compound & space group & case & method & remark & result \\
\hline
orthorhombic MgY2O4 & Cmce, No. 64 & - & HSE06 & doubtful & hole mass (harmonic mean over directions) 1.741 m_e \\
hexagonal InAl3Te4 & P6_3mc, No. 186 & - & HSE06+D3(BJ) & - & onset of strong absorption (10 per μm) 2.932 eV; reflectance at 589 nm 26.53 %; refractive index at 589 nm 3.124; extinction coefficient at 589 nm 0.015; refractive index at 193 nm 1.363; extinction coefficient at 193 nm 2.643 \\
SrAu3Ni2 & P6/mmm & - & r²SCAN & doubtful: the cells may be in different spin or electronic states, so their differences needn't come from the stated change & density of states within about 0.2 eV of the Fermi level 0.493 states/eV per atom \\
tetragonal ScTiCu4In2 & I4mm, No. 107 & - & optPBE-vdW & - & density of states within about 0.4 eV of the Fermi level 0.683 states/eV per atom \\
orthorhombic Mg8SeTe7 & Pmm2, No. 25 & - & LDA & - & hole mass (harmonic mean over directions) 0.414 m_e \\
CoPt2Ni9 & P-3m1 & +0.5% biaxial strain in the (0001) plane & PBEsol & - & lattice constant a 5.063 Å; lattice constant c 6.138 Å; density 11.91 g/cm³; mean distance to the nearest neighbour 2.479 Å; shortest distance from Co to its first shell of neighbours 2.464 Å; longest distance from Co to its first shell of neighbours 2.532 Å \\
orthorhombic HfFe5B2 & Immm, No. 71 & - & PBEsol & - & formation energy -0.38 eV per atom \\
orthorhombic W2Mo2CrC5 & Amm2, No. 38 & -3% biaxial strain in the (001) plane & LDA & - & density of states within about 0.2 eV of the Fermi level 0.207 states/eV per atom \\